Calculated properties

PBEsol on HSE06 geometries gives Cd on In's site next to Cd on In's site in zinc-blende InP (space group F-43m) (charge -1, spin 1/2, about C2v symmetry, nucleus: P with 3 In at 2.54 to 2.55 Å and 1 Cd at 2.58 Å, 4.14 Å from the atom with the most spin, mean of 2 alike) (remark: probably depends on the cell's size; the isotropic part lacks core polarization; in a test radical the isotropic part was over 25% off the all-electron value) an isotropic ³¹P hyperfine coupling constant of 38.3 MHz and an axial hyperfine parameter b of phosphorus-31 (with A∥ = a + 2b) of 27.3 MHz.